Calculated properties

Q: What does r²SCAN+rVV10 give for monoclinic Bi$_{23}$TcTe$_{24}$Se$_{24}$ in #8?
A: The magnetization M is 0.04 μB per atom.

Q: What does HSE06 give for monoclinic SrAlSiN$_3$ in #9?
A: The calculated direct band gap is 4.74 eV and the calculated band gap in the presence of spin-orbit coupling is 4.59 eV.